First-principles data

DD-PBE0 on HSE06 geometries predicts that a Tc-for-Hf substitution in monoclinic HfO$_2$ (space group #14) (charge +1, spin 1, about C1 symmetry, nucleus: O with 1 Tc at 1.97 Å and 2 Hf at 2.11 to 2.15 Å, 1.97 Å from the atom with the most spin) has an isotropic ¹⁷O hyperfine coupling a of -1.99 MHz, an axial ¹⁷O hyperfine coupling b (A∥ = a + 2b) of -6.64 MHz, a quadrupole coupling eQVzz/h of ¹⁷O of -4.95 MHz and a net spin on the atom (in its Voronoi cell) of 0.113 electrons.